DFT results

* a free-standing (001) film of 10 cation layers cut from rutile (P42/mnm) GeO2, 2×2 cell, with 4 H2O taken up on each face per 78 Å² cell: r²SCAN on r²SCAN+rVV10 geometries (remark: not checked against measurements) relative energy (bulk P42/mnm rutile plus free H₂O at 0 K taken as zero) 125.3 meV per cation
* freestanding (210) film of orthorhombic TiO₂ (brookite, space group Pbca) with a thickness of 4 cation layers, orientation given for a 9.2 × 5.4 × 5.1 Å bulk cell, each surface carrying 7 adsorbed H₂O per 73 Å²: LDA on r²SCAN+rVV10 geometries (remark: not checked against measurements; these methods wrongly put other TiO2 phases below rutile) relative energy (bulk P42/mnm rutile plus free H₂O at 0 K taken as zero) -325.0 meV per cation, energy of the bulk counterpart above bulk rutile (P42/mnm) -31.7 meV per cation